Computed values

Within PET-OMAD-S (machine-learned potential), Hf7 Nb1 Rh2 Zn2 in Cm (short dopant–dopant distance) is found to have an interaction energy of the pair (negative for attraction) of -0.158 eV.
Cd1 In7 Se8 in P6̄m2 (short dopant–dopant distance) was studied in r2SCAN+D4 (remark: doubtful), where its interaction energy of the pair (negative for attraction) equals -0.615 eV.
Within HSE06, Be6 Br1 Cd2 Te11 Zn4 in Cm (intermediate pair) (remark: doubtful: it includes the strain energy of another functional's geometry) is found to have an interaction energy of the pair (negative for attraction) of -1.315 eV.
Within vdW-DF-cx, Mo1 S3 Te9 W5 in Cm (two solute atoms far from each other) (remark: doubtful: it includes the strain energy of another functional's geometry) is found to have an interaction energy of the pair (negative for attraction) of -0.001 eV.
Within BEEF-vdW, Ga7CuTe9 in P1 (far pair) (remark: doubtful: it includes the strain energy of another functional's geometry) is found to have an interaction energy of the pair (negative for attraction) of -2.610 eV.
Fe4 Mn1 Si7 in I4/mmm (intermediate pair) was studied in rVV10 (remark: doubtful: it includes the strain energy of another functional's geometry), where its interaction energy of the pair (negative for attraction) equals 0.486 eV.
Within vdW-DF3-opt1, Cs6 Na2 Pb7 Sb1 in P1 (two solute atoms far from each other) (remark: doubtful: it includes the strain energy of another functional's geometry) is found to have an interaction energy of the pair (negative for attraction) of 0.112 eV.
Co12 Ga1 Si6 Zr2 in Pm (two solute atoms far from each other) was studied in PBEsol, where its interaction energy of the pair (negative for attraction) equals 0.484 eV.
Within PET-OMAD-S (machine-learned potential), Ta4BiS7 in Cm (middle pair) (remark: doubtful: it includes the strain energy of another functional's geometry) is found to have an interaction energy of the pair (negative for attraction) of -0.092 eV.
Al2 Mg3 Pb10 S15 in Cm (two solute atoms far from each other) was studied in PET-OMat-S (machine-learned potential) (remark: doubtful: the cells may differ in a second way, such as a distortion that only some of them made, so their differences needn't come from the stated change), where its interaction energy of the pair (negative for attraction) equals 0.209 eV.
Within r2SCAN, Ag8 Al2 Pd1 Zn1 in I4mm (two solute atoms far from each other) (remark: doubtful) is found to have an interaction energy of the pair (negative for attraction) of 0.143 eV.
Within LAK, NbAl8 in C2/m (close pair) (remark: doubtful: it includes the strain energy of another functional's geometry) is found to have an interaction energy of the pair (negative for attraction) of 0.339 eV.